First-principles data

ordered CdSe$_{0.5}$S$_{0.5}$ (P3m1), (11$\bar{2}$0) slab
functional: HSE06, as a correction to r²SCAN+rVV10
ionisation energy by HSE06: 6.25 eV
electron affinity by HSE06 at the most stable face: 4.46 eV

MAX-phase GaTa$_{2}$C, interstitial O atom
functional: DFT (r2SCAN)
binding energy of one added O atom: 2.72 eV
volume that one added O atom takes up: 5.0 Å³
change of the cell's net moment with one O atom added: 0.00 μB

ordered Sn$_{0.75}$Si$_{0.25}$ (P$\bar{4}$m2), face: (0 0 1)
functional: r²SCAN+rVV10, with faces that a learned potential relaxed and DFT didn't
formation energy of a 5 nm particle, from slabs that a learned potential relaxed and DFT didn't: 0.318 eV per atom

A15 niobium-germanium, dilute P impurity
functional: DFT (r2SCAN)
heat of solution of P: -2.20 eV
heat of solution of P at saturation: 0.71 eV
change of volume by one atom of P: -3.8 Å³